Computed values

bare Co(0001) surface, reaction Ru(C6H6)(chd) → C12H13Ru* + H* (by C-H scission; Ru(C6H6)(chd) = (benzene)(1,3-cyclohexadiene)ruthenium), 0.84 nm² supercell / RPBE//r²SCAN+rVV10 (remark: not checked against measurements) / E(adsorbed products) − E(separated reactants): 1.24 eV